DFT results

* SiHF3 adsorbate on Mo(110): detailed balance with unit sticking on r2SCAN+rVV10//rev-vdW-DF2 (remark: the same calculation in rev-vdW-DF2 missed its lab check on binding energies; some starts fell apart, so it may be short-lived) log10 of the desorption rate constant in s⁻¹ (200 °C) 12.0, log10 of the desorption rate constant in s⁻¹ (300 °C) 12.5, log10 of the desorption rate constant in s⁻¹ (400 °C) 12.7